Simulation summary

1. silicon (100)-(2×1) surface with one OH group and one hydrogen atom per dimer and the groups lined up on one side of the row, band of the Si-O stretch of O bonded to Mo and Si (mixed with the Mo-O stretch of O bonded to Mo and Si; one mode per cell) at the reacting site before the step O-H* + O-MoO2Cl* → (O)2MoO2* + HCl (earlier: MoO2Cl2 binds at O-H and loses Cl as HCl), cell covering 1.2 square nanometres: PBEsol (remark: another conformer than in r2SCAN+rVV10) harmonic frequency ω 494 cm⁻¹
2. α-Al2O3(0001) (hydroxylated, bridging OH: 15.3 nm⁻²), band of the O-H stretch of hydrogen-bonded OH bonded to two Al (the higher in wavenumber of 2 such; one mode per cell) at the reacting site after the step O-H* + SiPh(OMe)3 → O-SiPh(OMe)2* + MeOH, cell covering 1.4 square nanometres: PBEsol (remark: such values missed their lab check in r2SCAN+rVV10; the product may have lower forms) harmonic frequency ω 3600 cm⁻¹
3. zinc-blende GaAs (F-43m), Ir-for-Ga substitution (Ir_Ga), spin-polarized, total moment 1 μB at charge state +1 and 2 μB at charge state 0: HSE06 (remark: the spin is unsure; such values missed their lab check) emission bandwidth at 0 K for electron capture by a center of charge +1 0.11 eV, FWHM at 0 K of the luminescence from hole capture by a centre of charge 0 0.11 eV
4. tetragonal GeO2, Fe-for-Ge substitution (Fe_Ge), charge -1, spin 5/2, about D2h symmetry, nucleus: O with 3 Ge at 1.87 to 1.90 Å, 4.44 Å from the atom with the most spin, mean of 8 alike: DD-PBE0 on HSE06 geometries ¹⁷O hyperfine coupling (Axx + Ayy + Azz)/3 -0.37 MHz, A_dip(¹⁷O) (A∥ = A_iso + 2A_dip) -0.23 MHz, CQ(¹⁷O) 8.06 MHz, ∫(ρ↑ − ρ↓) dV over the atom's Voronoi cell 0.003 electrons
5. β-Si3N4(0001) with 6.0 NH2 and 6.0 NH per nm², band of the bend of NH bonded to two Si (mixed with the antisymmetric Si-N stretch of NH bonded to two Si; the 2nd highest in wavenumber of 3 such; one mode per cell) at the reacting site after the step N-H* + HfBr4 → N-HfBr3* + HBr, 1.5 nm² cell: r2SCAN+rVV10 (remark: such values missed their lab check in r2SCAN+rVV10; the product may have lower forms) harmonic frequency ω 1159 cm⁻¹, harmonic freq. (deuterated, H → D) 1006 cm⁻¹
6. bilayer of BiTeI (Te-Bi-I from the bottom) on BiTeI (I-Bi-Te from the bottom) sliding from AcB CaB to AcB AbC stacking, stacking written from the bottom layer up, anion sites capitalized: rev-vdW-DF2 (remark: the same calculation in r2SCAN+rVV10 missed its lab check; sensitive to the choice of valence shells) shear soliton width (Frenkel-Kontorova model) 2.34 nm
7. bare monoclinic HfO2(001), Si atom (in Cl3Si; bonded to 3 Cl, and to O of the surface) of reacted SiCl4 (split into Cl3Si (on Hf and O) and Cl (on Hf)), coverage 0.95 per nm²: r2SCAN ΔSCF on r2SCAN+rVV10 geometries (remark: not checked against measurements; the surface is metastable, as it has a lower form; includes a rearrangement of the slab; other products may be lower) XPS chemical shift of Si 2p3/2 vs. Si bonded to 4 Cl in SiCl4(g) -1.07 eV, Si 2p3/2 initial-state shift vs. Si bound to 4 Cl in SiCl4(g) -0.05 eV, core-hole screening part of the Si 2p3/2 CLS relative to Si coordinated to 4 Cl in an isolated SiCl4 molecule -1.02 eV
8. aqueous cleavage of the Ti-N bond of Ti(NH2)3-NHTi(NH2)3 (a cluster model of a nitrogen-rich nitride of Ti) by water, neat H₂O, hydrolytic route, 3 added explicit H₂O: r2SCAN-D4/SMD//B3LYP-D4 (remark: this method missed its lab check; the change with temperature is unreliable; the metal has fewer neighbors than in many solids, so may react far more easily than its film; the metal may hold too few waters; ωB97M-V's barriers on metals are below measured ones; forms with a further bridge, which can be much lower, were left out) log10 of the pseudo-first-order Eyring rate constant per bond in s⁻¹ at 80 °C in pure water 9.6, log10 of the pseudo-first-order Eyring rate constant per bond in s⁻¹ at 160 °C in pure water 10.2
9. reaction N2H4* → 2 NH2* on Ir(211) precovered with 1.6 hfac per nm², 1.82 nm² cell, hfac: hexafluoroacetylacetonate: optB88-vdW//rev-vdW-DF2 (remark: the same calculation in rev-vdW-DF2 missed its lab check on clean surfaces' barriers; the clean surface's cell may differ in width) TS energy shift, covered minus clean surface, gas-referenced -0.59 eV
10. bare Ta(110) slab, Cl atom (in ClW; bonded to W) of reacted WCl5 (split into ClW (on Ta) and 4 × Cl (on Ta)), adsorbate coverage of 0.81 per nm²: r2SCAN ΔSCF on r2SCAN+rVV10 geometries (remark: its lab check passed, but had no case like this; other products may be lower) EB(Cl 2p3/2) (EF = 0, calibrated to one experimental line) 198.21 eV
11. AuAl2 (Fm-3m), interstitial S, S takes a site of Au and pushes that atom out, under 1 bar of S2, if no compound forms: RPBE on rescaled r2SCAN geometries (remark: not checked against measurements; the lowest interstitial has a host atom off its site, which may take a high barrier to reach; in the undisturbed crystal it would dissolve less, bind to vacancies more strongly and perhaps move faster) log₁₀ solubility of S (S/host atomic ratio) at 100 °C -23.2, log₁₀ solubility of S (S/host atomic ratio) at 400 °C -14.7, log₁₀ solubility of S (S/host atomic ratio) at 800 °C -10.7
12. Sc(acac)3 adsorbed on Al/Sc-terminated Al3Sc(111) precovered with 10.3 Sc per nm², 2.03 nm² cell, acac: acetylacetonate: rev-vdW-DF2 (remark: the surface itself rearranges; it may split as it lands) q_ads (Bader) -8.14 e, ΔWF on adsorption -0.43 eV, top harmonic vibrational frequency of the adsorbed species 3011 cm⁻¹
13. ligand swap between Si(CH3)3(N(CH3)2) and GeH4 in the gas phase, forming SiH(CH3)3 + GeH3N(CH3)2: transition-state theory with Eckart tunneling on ωB97M-V//ωB97X-D3(BJ) (remark: not checked against measurements) log10 k at 100 °C (high-pressure limit, k in cm³ molecule⁻¹ s⁻¹) -38.8, log10 k at 200 °C (high-pressure limit, k in cm³ molecule⁻¹ s⁻¹) -33.7, log10 k at 300 °C (high-pressure limit, k in cm³ molecule⁻¹ s⁻¹) -30.4, log10 k at 400 °C (high-pressure limit, k in cm³ molecule⁻¹ s⁻¹) -28.0
14. SiH2Cl2* scission to SiH2Cl* + Cl* over Ni-terminated δ-phase Ni2Si (100) (lattice axes b < a < c) carrying 2.9 preadsorbed PF3 per nm², 1.05 nm² of surface per periodic cell: harmonic transition-state theory on RPBE//rev-vdW-DF2 (remark: the layer rearranges into a higher form than its reference, and a lower one may exist; it may split as it lands; the barrier may be too low, as DFT didn't follow the whole path) log10 of the forward rate constant in s⁻¹ at 200 °C 5.6, log10 of the forward rate constant in s⁻¹ at 300 °C 6.9, log10 of the forward rate constant in s⁻¹ at 400 °C 7.8
15. adsorbate-free Al(111) surface, ordered monolayer of the thiol C8H18S (R-SH → RS* + ½ H2, R = octyl): optB88-vdW on rev-vdW-DF2 geometries (remark: not checked against measurements; a thicker slab binds a little more weakly; a small difference, which magnifies errors) reaction energy per additional molecule as coverage goes from 3.63 to 4.15 nm⁻² (negative if favourable) -1.7 eV, reaction energy per additional molecule as coverage goes from 4.15 to 4.84 nm⁻² (negative if favourable) -1.9 eV
16. gas-phase ion-pair formation e⁻ + PMe2(NEtMe) → PMe(NEtMe)⁺ + CH3⁻ + e⁻: r2SCAN-D4//ωB97X-D3(BJ) (remark: not checked against measurements) 0 K thermochemical limit for the reaction 8.98 eV
17. RhSi (Pnma), free-standing wire, 0.94 nm across and running along [100],, 28-atom Rh14Si14 repeat unit: PBEsol on rescaled r2SCAN geometries (remark: not checked against measurements; partly reconstructed from the ideal cut) E − E_bulk per atom at 0 K 0.744 eV atom⁻¹, effective surface energy γ_eff at 0 K (excess energy per nominal area) 2.06 J m-2
18. the (30-31)[1-210] symmetric tilt grain boundary in hcp Ti: LDA + Landauer transport (remark: the same calculation in r2SCAN missed its lab check; its magnetic state is unsure) spin-up channel area-specific resistance 4.82 fΩ m², spin-down resistance-area product 4.82 fΩ m²
19. interstitial Ag near the interface of amorphous HfO2 on amorphous InGaZn4O7, 3.7 Å into the amorphous InGaZn4O7 from interface 2, bonded to 4 O at charge +5, bonded to 3 O + 3 Zn at charge +1: TASK (remark: one site in one model; one charge is only metastable; the glass itself may hold the carrier; includes a wider rearrangement of the stack; involves a charge at which the stack's own anions bond to each other; the defect moves or rebonds away from this site; its depth differs with its charge) trap energy ET − EV for the +3/+2 transition, with respect to the a-InGaZn4O7 valence band -0.08 eV
20. GaN(0001) with three Cl for every four top Ga atoms, one impact of a neutral 15 eV Ar atom, normal incidence, aimed 0.1 Å from the highest atom (Cl), path passing 0.13 Å from Cl 2.1 Å above the top and 0.40 Å from Ga at the top, slab at 0 K: RPBE on r2SCAN geometries (remark: not checked against measurements; one trajectory, not a mean; too near zero to tell its sign) net energy change of the relaxed slab plus any departed species at rest, relative to the pristine slab and the free projectile -0.04 eV
21. SiO2/GaN structure with polar interfaces, Ga atom (bonded to 2 N at 1.89 to 1.95 Å and 2 O at 1.98 to 2.00 Å; bonded to the added O; 0.8 Å into the GaN from the interface at the Ga face (0001) of GaN) at an N vacancy with added O (charge +1; 1.3 Å into the GaN from the interface at the Ga face (0001) of GaN) in a stack: HSE06 ΔSCF (remark: atoms' shifts narrowly missed their lab check; one small model of the interface) Ga 2p chemical shift relative to the same atom in the absence of the defect 0.97 eV
22. tetragonal (P42/nmc) Hf0.5Zr0.5O2 with uncompensated vacancies on 1.56% of the O sites, clamped to the polar phase's (001) plane at 0% biaxial strain, in its own lowest orientation, one quasi-random Hf16Zr16O63 cell: LDA (remark: the same calculation in r2SCAN+rVV10 missed its lab check) ΔE relative to the polar Pca2_1 film 48.2 meV per formula unit
23. reaction TiCpCl3(g) + 2 SiH3CH3(g) → TiSi2(s) + CpH(g) + 2 CH4(g) + 3 HCl(g): ωB97M(2) with measured sublimation enthalpies and rev-vdW-DF2's formation energy of the solid (remark: the same calculation in ωB97M-V missed its lab check) reaction enthalpy at 298 K 2.04 eV
24. pristine GaSb(110) surface, etch step (*Sb)2(*SbF)GaF → the surface without it + GaF(g) (GaF leaving; once the site has reacted with 1 F2), simulation cell with a 1.58 nm² cross-section parallel to the surface: r2SCAN+rVV10 (remark: it's only for a move to another site; the saddle may be that of another motion) Ga–Sb separation at the saddle point (shortest of 3 bonds broken in the reaction) 2.94 Å, Ga–Sb separation at the saddle point (longest of 3 bonds broken in the reaction) 5.16 Å, lower bound on the imaginary-mode wavenumber of the transition state 91 cm⁻¹